{"formula": "amorphous indium gallium zinc oxide with an atomic ratio of In:Ga:Zn = 10:1:1", "case": "In atom (with a share of the trapped electrons; neighbours O at 2.14, 2.17, 2.19 and 2.32 Å; nearest metal Ga at 2.75 Å; 1.62 Å from the defect) at an O vacancy (charge 0; the missing O was bonded to 2 In and 1 Ga; nearest metals Ga at 1.5 Å, In at 1.6 Å, In at 2.3 Å, In at 3.2 Å and In at 3.5 Å)", "xc": "HSE06 on r²SCAN geometries", "remark": "such values missed their lab check, which had only other elements; a learned potential made the glass", "QCC C_Q for In-115 [MHz]": -336, "asymmetry ηQ of the quadrupole coupling tensor": 0.61}
{"formula": "C2H5 adsorbed on Mo(110) precovered with 2.3 acac per nm²", "case": "1.75 nm² cell, acac: acetylacetonate", "xc": "RPBE//rev-vdW-DF2", "remark": "the same calculation in rev-vdW-DF2 missed its lab check on clean surfaces; the layer has a lower arrangement that the search missed", "reaction energy of formation from gaseous CH4 and gaseous H2 [eV]": 1.96}